DFT results

Sb2TeSe2 (R-3m), without spin polarization by r²SCAN+rVV10 => formation enthalpy -0.23 eV per atom
CaNi4Zn (Cmmm) by r2SCAN => formation enthalpy -0.17 eV per atom
CsErZnSe3 (Cmcm) by r2SCAN => formation enthalpy -1.66 eV per atom
Zr8N5 (C2/m) by r2SCAN => formation enthalpy -1.52 eV per atom
RbCu4Se3 (P4/mmm) by r2SCAN => formation enthalpy -0.45 eV per atom
WMn2Ni9 (P4/mmm) by r2SCAN => formation enthalpy -0.13 eV per atom
Mn2GaAl (Pmmm) by r2SCAN => formation enthalpy -0.28 eV per atom
CdAlSbS (P3m1) by r2SCAN => formation enthalpy -0.58 eV per atom
Sc11Pt4Al9 (Cmmm) by r2SCAN => formation enthalpy -0.83 eV per atom
Ca15Bi32GeO64 (C2/m) by r²SCAN+rVV10 => formation enthalpy -1.85 eV per atom
BaCu5P3 (Cmcm) by r2SCAN => formation enthalpy -0.43 eV per atom
Y3InC (Pm-3m) by r²SCAN+rVV10 => formation enthalpy -0.70 eV per atom
Pd2Te (Pnma) by r2SCAN => formation enthalpy -0.24 eV per atom
ScTa2O6 (P2_1/c), without spin polarization by r²SCAN+rVV10 => formation enthalpy -3.27 eV per atom
LiSc15C8 (P3m1) by r2SCAN => formation enthalpy -0.49 eV per atom
PtZnGe (F-43m) by r2SCAN => formation enthalpy -0.40 eV per atom